Compound  Symmetry  Theory  Result
SbGaS2Se  Cmc21  MACE-MPA-0+D3(BJ) (machine-learned potential)  volume 25.2 Å³/atom
EuAg2Si2  I4/mmm  r2SCAN  magnetic moment 1.36 μB/atom